First-principles data

## dissociation of adsorbed CH$_{3}$ into adsorbed CH$_{2}$ and H on Rh(211) with 7.5 preadsorbed CH$_{3}$ per nm², slab area 1.07 × 10⁻¹⁴ cm² per cell
harmonic transition-state theory on RPBE//rev-vdW-DF2 results
remark: the layer rearranges into a higher form than its reference, and a lower one may exist
log10 of the forward rate constant in s⁻¹ (200 °C): 10.1
log10 of the forward rate constant in s⁻¹ (300 °C): 10.6
log10 of the forward rate constant in s⁻¹ (400 °C): 11.0